Calculated properties

compound; space group; theory; result
nickel zinc germanide Ni8ZnGe2; C2/m; r²SCAN; "mean Ni Bader volume 11.0 Å3; mean Zn Bader volume 11.0 Å3; mean Ge Bader volume 12.4 Å3"
Bi2KSbO6; R3; r2SCAN + SOC; r2SCAN-calculated gap including spin-orbit effects 2.45 eV
intermetallic La2Ir2Al3; C2/m; r²SCAN; heat of formation -0.86 eV per atom
CaZnPb; P63/mmc; r²SCAN; "imaginary dielectric function ε_2 (interband only) at 0.5 eV 7.9; imaginary dielectric function ε_2 (interband only) at 0.75 eV 8.7; imaginary dielectric function ε_2 (interband only) at 1 eV 11; imaginary dielectric function ε_2 (interband only) at 1.25 eV 64; imaginary dielectric function ε_2 (interband only) at 1.5 eV 28; imaginary dielectric function ε_2 (interband only) at 2 eV 39"
SrCrO4 (strontium chromate); Cmcm; r2SCAN + SOC; "spin-orbit-induced spin splitting in the valence band 0.00 meV; α (VB spin splitting) 0.00 eV Å; magnitude of the conduction-band spin splitting 0.00 meV; conduction-band spin-splitting coefficient α 0.00 eV Å"
PtI2Cl2; Cmmm; r2SCAN+rVV10; "average Bader charge of Pt 0.43 e; average Bader charge of I 0.23 e; average Bader charge of Cl -0.44 e"
CsNdSe2O6; C2/c; r²SCAN; "principal EFG component V_zz at the Cs site -9.45 ×10²¹ V/m²; η of the EFG at Cs 0.34; magnitude of the Cs quadrupole coupling constant 0.784 MHz; position of the highest-frequency peak in the cesium NQR spectrum 0.166 MHz; principal EFG component V_zz at the Se site -34.8 ×10²¹ V/m²; η of the EFG at Se 0.18"
strontium nickel arsenide SrNi4As3; P4/mmm; r²SCAN; "mean Sr Bader volume 18.8 Å3; mean Ni Bader volume 12.7 Å3; mean As Bader volume 21.1 Å3"
rubidium beryllium scandium oxide RbBeScO3; P2_1/m; r²SCAN; "energy above the convex hull 31 meV per atom; cohesive energy 5.77 eV per atom; crystal density 3.70 g/cm3"
RbBeP; Pnma; r2SCAN+rVV10; "closest Be–P contact distance 2.12 Å; closest Rb–Be contact distance 3.31 Å"
Sc3Zr2TaN6; C2/m; r²SCAN; product of resistivity and electron mean free path along the least favourable axis 13.1 ×10⁻¹⁶ Ω m²
Y4Ni3Ag; Pmm2; r²SCAN; V/N 21.1 Å³ per atom